Computed values

With r²SCAN+rVV10, we obtain for CrTaSe5 (P21/m) a net magnetisation M of the isolated layer of 2.82 μB per formula unit, a layer thickness between outermost atomic planes of 7.67 Å, a layer-to-layer distance in the crystal of 8.16 Å and a nearest atom-pair distance across the interlayer gap of 3.13 Å.

With r²SCAN+rVV10, we obtain for PaHCl (R-3m) a net magnetisation M of the isolated layer of 0.94 μB per formula unit, a layer thickness between outermost atomic planes of 7.47 Å, a lattice strain on going from bulk to free-standing monolayer of 0.0 %, a layer-to-layer distance in the crystal of 10.49 Å and a nearest atom-pair distance across the interlayer gap of 3.61 Å.

Calculations on NbSe2 (P-6m2) with r²SCAN+rVV10 yield a net magnetisation M of the isolated layer of 1 μB per formula unit, a layer thickness between outermost atomic planes of 3.35 Å, a lattice strain on going from bulk to free-standing monolayer of 0.0 %, a layer-to-layer distance in the crystal of 6.43 Å and a nearest atom-pair distance across the interlayer gap of 3.67 Å.

Calculations on TaSeS (P-3m1) with r²SCAN+rVV10 yield a net magnetisation M of the isolated layer of 0.71 μB per formula unit, a layer thickness between outermost atomic planes of 3.21 Å, a lattice strain on going from bulk to free-standing monolayer of 0.0 %, a layer-to-layer distance in the crystal of 6.30 Å and a nearest atom-pair distance across the interlayer gap of 3.52 Å.